DFT results

InSb3Te6 in P21/m; r2SCAN+rVV10 shifted to the HSE06 gap; refractive index at 589 nm (at 12° from a): 5.09; refractive index at 589 nm (at 39° from c): 4.76; refractive index at 589 nm (along b): 5.54